According to r2SCAN+U, a (100)-oriented surface of Al4 B2 Co1 O10 (P21/c) (top layer a half layer of Co, then O) has a computed forbidden gap width at the crystal surface of 2.02 eV.